Calculations on the Ru-Ir-Co compound Ru3Ir2Co2 in R-3m with PBEsol+DMFT yield a calculated band gap of 0.0 eV.
With WC, we obtain for half-Heusler TiPtGe in F-43m (+2.4% shear strain between [001] and [110]) a calculated band gap of 0.8 eV.
With HSE06@PBE, we obtain for ZrSnSe2S2 in P-4 (+2.4% biaxial strain parallel to (110)) a calculated band gap of 2.0 eV.
Calculations on Be3ZnS2Te2 in P3m1 with HSE yield a calculated band gap of 1.7 eV.
Calculations on Sr2PdLiAs2 in P-6m2 with OFR2 yield a calculated band gap of 0.0 eV.
With evGW0@r²SCAN, we obtain for MoH3F3 in R3m (at 4 GPa) a calculated band gap of 5.4 eV.
Calculations on GaAlBSb3 in Cm with HSE yield a calculated band gap of 0.6 eV.
Calculations on pyrite-type platinum diphosphide with HSE yield a calculated band gap of 1.7 eV.
With AK13, we obtain for PbHg2S2Se in C2 (constrained to the CdHg2S2Se lattice) a calculated band gap of 1.3 eV.
Calculations on CdSbO2F in P21/m with HSE06+D3 yield a calculated band gap of 3.1 eV.
With PBE0@PBE, we obtain for ordered MgGe0.5Si0.5O3 in Cc (under uniaxial strain of +1.2% in the [001] direction) a calculated band gap of 6.1 eV.
With GGA-PBEsol, we obtain for Al2Si2O7 in P21/c a calculated band gap of 5.0 eV.
Calculations on Rb2GeH5F in I4mm (constrained to the Rb2SiH5F lattice) with DD-r²SCANH yield a calculated band gap of 4.4 eV.
Calculations on MoTlO4 in Cmmm with HSE (remark: doubtful) yield a calculated band gap of 1.1 eV.
Calculations on Al2BiSbO8 in Immm with HSE yield a calculated band gap of 2.1 eV.
With HSE12, we obtain for MgMn4S3Se2 in R3m (remark: not the ground state) a calculated band gap of 2.1 eV.